Computed values

crystal  system  functional  remark  result
amorphous InGaZnO4 cooled from the melt at 3 K/ps  O atom (neighbours Ga at 2.03 Å (which has 4 O), In at 2.15 Å (6 O), In at 2.29 Å (5 O), In at 2.37 Å (6 O); 2.38 Å from the defect) at an O vacancy (charge +1; the missing O was bonded to 1 In, 1 Ga and 1 Zn; nearest metals Ga at 1.6 Å, Zn at 1.8 Å, In at 2.0 Å, Zn at 3.4 Å and In at 3.4 Å)  LAK on r2SCAN geometries  a learned potential made the glass; this form is never the stable one in HSE06  s-like net spin within the atom's PAW radius 0.014 electrons; p component of the local spin magnetization in the PAW sphere 0.104 electrons
amorphous InGaZnO_x (In/Ga/Zn molar ratio 1/2/1)  Zn atom (neighbours O at 1.90, 1.94 and 1.99 Å; nearest metal Zn at 2.91 Å; 1.95 Å from the defect) at an O vacancy holding one H (charge 0; as H on metal; the missing O was bonded to 2 In, 1 Ga and 1 Zn; nearest metals In at 1.7 Å, Zn at 1.9 Å, Ga at 2.5 Å, In at 2.7 Å and Zn at 3.9 Å)  LAK on r2SCAN geometries  a learned potential made the glass; this form is never the stable one in HSE06  s-like net spin within the atom's PAW radius 0.042 electrons; p component of the local spin magnetization in the PAW sphere 0.047 electrons; atomic d spin population ρd within the PAW radius 0.008 electrons
amorphous In-Zn oxide (In:Zn = 5:1)  In atom (neighbours O at 2.12, 2.18, 2.22, 2.25 and 2.30 Å; nearest metal Zn at 2.88 Å; 1.95 Å from the defect) with the most spin in its sphere at an O vacancy (charge +1; the missing O was bonded to 1 In and 2 Zn; nearest metals Zn at 1.8 Å, In at 2.0 Å, Zn at 2.3 Å, In at 3.1 Å and In at 3.6 Å)  r²SCAN  a learned potential made the glass; it may ionize in a larger cell; this form is never the stable one in HSE06  s-like net spin within the atom's PAW radius 0.069 electrons; p component of the local spin magnetization in the PAW sphere 0.061 electrons; atomic d spin population ρd within the PAW radius 0.010 electrons
amorphous Ga-Zn mixed oxide with a molar Ga-to-Zn ratio of 1:5  Ga atom (neighbours O at 1.80, 1.81 and 1.87 Å; nearest metal Ga at 2.67 Å; 1.4 Å from the defect) at an O vacancy (charge +1; the missing O was bonded to 2 Ga and 1 Zn; nearest metals Ga at 1.4 Å, Ga at 1.7 Å, Zn at 2.6 Å, Zn at 3.1 Å and Zn at 3.2 Å)  LAK on r2SCAN geometries  a learned potential made the glass; the structure isn't a minimum in HSE06; this form is never the stable one in HSE06  s-like net spin within the atom's PAW radius 0.035 electrons; p component of the local spin magnetization in the PAW sphere 0.080 electrons; atomic d spin population ρd within the PAW radius 0.016 electrons
amorphous Ga-Zn mixed oxide with a molar Ga-to-Zn ratio of 1:2  Zn atom (neighbours O at 1.93, 1.97, 2.07 and 2.07 Å; nearest metal Ga at 2.87 Å; 1.84 Å from the defect) at an O vacancy (charge +1; the missing O was bonded to 2 Ga and 1 Zn; nearest metals Zn at 1.8 Å, Ga at 1.9 Å, Ga at 2.3 Å, Zn at 2.8 Å and Ga at 3.4 Å)  LAK on r2SCAN geometries  a learned potential made the glass; it may ionize in a larger cell; this form is never the stable one in HSE06  s-like net spin within the atom's PAW radius 0.007 electrons; p component of the local spin magnetization in the PAW sphere 0.005 electrons; atomic d spin population ρd within the PAW radius 0.009 electrons
amorphous InGaZnO_x (In/Ga/Zn molar ratio 1/4/1)  In atom (neighbours O at 2.06, 2.14, 2.24, 2.24 and 2.63 Å; nearest metal Ga at 3.01 Å; 1.98 Å from the defect) with the most spin in its sphere at an O vacancy (charge +1; the missing O was bonded to 1 In, 1 Ga and 1 Zn; nearest metals Ga at 1.7 Å, In at 2.0 Å, Zn at 2.5 Å, Ga at 3.2 Å and Ga at 3.5 Å)  r²SCAN  a learned potential made the glass; this form is never the stable one in HSE06  s-like net spin within the atom's PAW radius 0.063 electrons; p component of the local spin magnetization in the PAW sphere 0.063 electrons; atomic d spin population ρd within the PAW radius 0.012 electrons
amorphous InGaZnO_x (In/Ga/Zn molar ratio 2/3/1)  Ga atom (neighbours O at 1.82, 1.84 and 1.85 Å; nearest metal In at 2.96 Å; 2.19 Å from the defect) at an O vacancy holding one H (charge 0; as H on metal; the missing O was bonded to 2 In and 2 Ga; nearest metals In at 1.7 Å, Zn at 1.8 Å, Ga at 2.2 Å, Ga at 3.2 Å and Ga at 3.6 Å)  LAK on r2SCAN geometries  a learned potential made the glass; it may ionize in a larger cell; this form is never the stable one in HSE06  s-like net spin within the atom's PAW radius 0.033 electrons; p component of the local spin magnetization in the PAW sphere 0.054 electrons; atomic d spin population ρd within the PAW radius 0.020 electrons
amorphous In-Ga mixed oxide with a molar In-to-Ga ratio of 2:1  In atom (neighbours O at 2.07, 2.11, 2.23, 2.26 and 2.30 Å; nearest metal Ga at 3.14 Å; 4.44 Å from the defect) at an O vacancy (charge +1; the missing O was bonded to 1 In and 2 Ga; nearest metals Ga at 2.0 Å, In at 2.1 Å, Ga at 2.6 Å, Ga at 2.9 Å and In at 3.6 Å)  r²SCAN  a learned potential made the glass; the structure isn't a minimum in HSE06; it may ionize in a larger cell; this form is never the stable one in HSE06  s-like net spin within the atom's PAW radius 0.016 electrons; p component of the local spin magnetization in the PAW sphere 0.004 electrons; atomic d spin population ρd within the PAW radius 0.000 electrons
amorphous In-Ga oxide (In:Ga = 1:5)  O atom (neighbours Ga at 1.83 Å (which has 4 O), Ga at 1.97 Å (5 O), In at 2.11 Å (4 O); 5.81 Å from the defect) at an O vacancy holding one H (charge 0; as H on metal; the missing O was bonded to 3 Ga; nearest metals Ga at 1.8 Å, Ga at 1.8 Å, Ga at 2.4 Å, Ga at 3.4 Å and Ga at 3.5 Å)  HSE06 on r2SCAN geometries  a learned potential made the glass; this form is never the stable one in HSE06  s-like net spin within the atom's PAW radius 0.006 electrons; p component of the local spin magnetization in the PAW sphere 0.065 electrons
amorphous InGaZnO_x (In/Ga/Zn molar ratio 2/1/1)  H atom (neighbours Ga at 1.78 Å (which has 2 O), Zn at 1.80 Å (3 O), In at 2.23 Å (5 O); nearest O at 2.67 and 2.79 Å) at an O vacancy holding one H (charge 0; as H on metal; the missing O was bonded to 1 In, 1 Ga and 1 Zn; nearest metals Zn at 2.0 Å, Ga at 2.2 Å, In at 2.2 Å, Ga at 3.0 Å and Zn at 3.5 Å)  HSE06 on r2SCAN geometries  a learned potential made the glass; the structure isn't a minimum in HSE06; it may ionize in a larger cell; this form is never the stable one in HSE06  s-like net spin within the atom's PAW radius 0.021 electrons
amorphous InGaZnO_x (In/Ga/Zn molar ratio 1/3/2)  Ga atom (neighbours O at 1.78, 1.84 and 1.88 Å; nearest metal In at 3.11 Å; 1.77 Å from the defect) at an O vacancy (charge +1; the missing O was bonded to 2 Ga and 1 Zn; nearest metals Ga at 1.8 Å, Ga at 1.8 Å, Zn at 2.1 Å, Ga at 2.9 Å and Zn at 3.5 Å)  r²SCAN  a learned potential made the glass; this form is never the stable one in HSE06  s-like net spin within the atom's PAW radius 0.026 electrons; p component of the local spin magnetization in the PAW sphere 0.055 electrons; atomic d spin population ρd within the PAW radius 0.013 electrons
amorphous InGaZnO_x (In/Ga/Zn molar ratio 1/3/6)  Ga atom (neighbours O at 1.81, 1.82 and 1.93 Å; nearest metal Ga at 2.65 Å; 1.89 Å from the defect) with the most spin in its sphere at an O vacancy holding one H (charge 0; as H on metal; the missing O was bonded to 1 In, 2 Ga and 1 Zn; nearest metals Ga at 1.7 Å, Ga at 1.9 Å, Zn at 1.9 Å, In at 2.6 Å and Ga at 3.2 Å)  HSE06 on r2SCAN geometries  a learned potential made the glass; this form is never the stable one in HSE06  s-like net spin within the atom's PAW radius 0.056 electrons; p component of the local spin magnetization in the PAW sphere 0.089 electrons; atomic d spin population ρd within the PAW radius 0.015 electrons
Ga2O3 with an amorphous structure  Ga atom (neighbours O at 1.88, 1.90, 1.92 and 2.29 Å; nearest metal Ga at 2.63 Å; 2.8 Å from the defect) with the most spin in its sphere at an O vacancy holding one H (charge 0; as H on metal; the missing O was bonded to 3 Ga; nearest metals Ga at 1.7 Å, Ga at 1.9 Å, Ga at 2.1 Å, Ga at 2.8 Å and Ga at 3.1 Å)  r²SCAN  a learned potential made the glass; this form is never the stable one in HSE06  s-like net spin within the atom's PAW radius 0.122 electrons; p component of the local spin magnetization in the PAW sphere 0.075 electrons; atomic d spin population ρd within the PAW radius 0.012 electrons
amorphous Ga-Zn mixed oxide with a molar Ga-to-Zn ratio of 2:1  Ga atom (neighbours O at 1.86, 1.89, 1.95, 1.95 and 1.99 Å; nearest metal Ga at 2.81 Å; 4.81 Å from the defect) at an O vacancy (charge +1; the missing O was bonded to 2 Ga and 1 Zn; nearest metals Zn at 1.9 Å, Ga at 2.1 Å, Ga at 2.3 Å, Ga at 3.5 Å and Zn at 3.8 Å)  LAK on r2SCAN geometries  a learned potential made the glass; this form is never the stable one in HSE06  s-like net spin within the atom's PAW radius 0.002 electrons; p component of the local spin magnetization in the PAW sphere 0.003 electrons; atomic d spin population ρd within the PAW radius 0.001 electrons
amorphous InGaZnO_x (In/Ga/Zn molar ratio 4/2/3)  In atom (neighbours O at 2.06, 2.06, 2.07 and 2.07 Å; nearest metal Ga at 3.18 Å; 4.78 Å from the defect) at an O vacancy (charge +1; the missing O was bonded to 1 In, 1 Ga and 1 Zn; nearest metals Ga at 1.9 Å, Zn at 2.3 Å, In at 2.6 Å, Zn at 3.0 Å and In at 3.5 Å)  LAK on r2SCAN geometries  a learned potential made the glass; it may ionize in a larger cell; this form is never the stable one in HSE06  s-like net spin within the atom's PAW radius 0.004 electrons; p component of the local spin magnetization in the PAW sphere 0.001 electrons; atomic d spin population ρd within the PAW radius 0.000 electrons
amorphous In-Ga-Zn oxide (In:Ga:Zn = 2:1:2)  In atom (neighbours O at 2.10, 2.11, 2.11, 2.14 and 2.28 Å; nearest metal Zn at 3.11 Å; 4.27 Å from the defect) at interstitial H (charge 0; as H on metal; nearest metals Zn at 1.7 Å, In at 2.0 Å, Zn at 3.1 Å, In at 3.2 Å and Ga at 3.3 Å)  r²SCAN  a learned potential made the glass; the structure isn't a minimum in HSE06; this form is never the stable one in HSE06  s-like net spin within the atom's PAW radius -0.003 electrons; p component of the local spin magnetization in the PAW sphere -0.002 electrons; atomic d spin population ρd within the PAW radius 0.002 electrons
amorphous In-Ga mixed oxide with a molar In-to-Ga ratio of 1:2  O atom (neighbours Ga at 1.84 Å (which has 3 O), Ga at 1.89 Å (5 O), Ga at 1.90 Å (4 O); 2.74 Å from the defect) at an O vacancy (charge +1; the missing O was bonded to 2 In and 2 Ga; nearest metals Ga at 1.8 Å, In at 2.1 Å, In at 2.2 Å, Ga at 2.5 Å and Ga at 3.8 Å)  r²SCAN  a learned potential made the glass; this form is never the stable one in HSE06  s-like net spin within the atom's PAW radius 0.006 electrons; p component of the local spin magnetization in the PAW sphere 0.053 electrons
amorphous Ga-Zn oxide (Ga:Zn = 1:1)  Ga atom (neighbours O at 1.79, 1.83 and 1.86 Å; nearest metal Zn at 2.69 Å; 1.68 Å from the defect) with the most spin in its sphere at an O vacancy (charge +1; the missing O was bonded to 2 Ga and 1 Zn; nearest metals Ga at 1.7 Å, Ga at 1.9 Å, Zn at 2.6 Å, Zn at 2.8 Å and Ga at 3.3 Å)  LAK on r2SCAN geometries  a learned potential made the glass; it may ionize in a larger cell; this form is never the stable one in HSE06  s-like net spin within the atom's PAW radius 0.075 electrons; p component of the local spin magnetization in the PAW sphere 0.081 electrons; atomic d spin population ρd within the PAW radius 0.010 electrons
amorphous InGaZnO_x (In/Ga/Zn molar ratio 3/2/1)  In atom (neighbours O at 2.09, 2.09, 2.13, 2.13 and 2.38 Å; nearest metal Ga at 3.03 Å; 2.26 Å from the defect) at an O vacancy (charge +1; the missing O was bonded to 3 In and 1 Ga; nearest metals In at 1.9 Å, In at 2.3 Å, In at 2.5 Å, Ga at 2.8 Å and In at 3.8 Å)  LAK on r2SCAN geometries  a learned potential made the glass; it may ionize in a larger cell; this form is never the stable one in HSE06  s-like net spin within the atom's PAW radius 0.017 electrons; p component of the local spin magnetization in the PAW sphere 0.009 electrons; atomic d spin population ρd within the PAW radius 0.006 electrons
amorphous In-Zn oxide (In:Zn = 2:1)  In atom (neighbours O at 2.12, 2.14, 2.16 and 2.20 Å; nearest metal Zn at 2.88 Å; 2.07 Å from the defect) with the most spin in its sphere at an O vacancy (charge +1; the missing O was bonded to 1 In and 2 Zn; nearest metals Zn at 1.8 Å, In at 2.1 Å, Zn at 2.5 Å, In at 3.5 Å and In at 3.5 Å)  HSE06 on r2SCAN geometries  a learned potential made the glass; this form is never the stable one in HSE06  s-like net spin within the atom's PAW radius 0.093 electrons; p component of the local spin magnetization in the PAW sphere 0.087 electrons; atomic d spin population ρd within the PAW radius 0.011 electrons
amorphous In-Ga-Zn oxide (In:Ga:Zn = 4:1:1)  O atom (neighbours In at 2.10 Å (which has 4 O), Zn at 2.13 Å (5 O), In at 2.27 Å (6 O), In at 2.29 Å (4 O); 3.31 Å from the defect) at an O vacancy holding one H (charge 0; as H on metal; the missing O was bonded to 2 In, 1 Ga and 1 Zn; nearest metals Zn at 1.9 Å, In at 1.9 Å, Zn at 2.7 Å, In at 2.7 Å and In at 3.5 Å)  HSE06 on r2SCAN geometries  a learned potential made the glass; it may ionize in a larger cell; this form is never the stable one in HSE06  s-like net spin within the atom's PAW radius 0.008 electrons; p component of the local spin magnetization in the PAW sphere 0.049 electrons
amorphous In-Ga mixed oxide with a molar In-to-Ga ratio of 1:1  In atom (neighbours O at 2.07, 2.13, 2.14 and 2.26 Å; nearest metal Ga at 2.93 Å; 1.91 Å from the defect) at an O vacancy (charge +1; the missing O was bonded to 2 In and 1 Ga; nearest metals Ga at 1.7 Å, In at 1.9 Å, In at 2.7 Å, Ga at 3.1 Å and Ga at 3.3 Å)  r²SCAN  a learned potential made the glass; this form is never the stable one in HSE06  s-like net spin within the atom's PAW radius 0.053 electrons; p component of the local spin magnetization in the PAW sphere 0.052 electrons; atomic d spin population ρd within the PAW radius 0.013 electrons
amorphous InGaZnO_x (In/Ga/Zn molar ratio 1/1/4)  In atom (neighbours O at 2.09, 2.11, 2.12, 2.13 and 2.21 Å; nearest metal Zn at 2.98 Å; 3.13 Å from the defect) at interstitial H (charge 0; as H on metal; nearest metals Zn at 1.8 Å, Zn at 1.8 Å, Ga at 3.1 Å, In at 3.1 Å and Zn at 3.2 Å)  LAK on r2SCAN geometries  a learned potential made the glass; the structure isn't a minimum in HSE06; this form is never the stable one in HSE06  s-like net spin within the atom's PAW radius -0.002 electrons; p component of the local spin magnetization in the PAW sphere -0.002 electrons; atomic d spin population ρd within the PAW radius 0.000 electrons
amorphous Ga-Zn oxide (Ga:Zn = 5:1)  O atom (neighbours Ga at 1.82 Å (which has 4 O), Ga at 1.90 Å (3 O), Ga at 1.95 Å (5 O); 3.29 Å from the defect) at an O vacancy holding one H (charge 0; as H on metal; the missing O was bonded to 2 Ga and 1 Zn; nearest metals Ga at 1.9 Å, Ga at 2.0 Å, Zn at 2.3 Å, Ga at 3.2 Å and Ga at 3.3 Å)  LAK on r2SCAN geometries  a learned potential made the glass; it may ionize in a larger cell; this form is never the stable one in HSE06  s-like net spin within the atom's PAW radius 0.006 electrons; p component of the local spin magnetization in the PAW sphere 0.045 electrons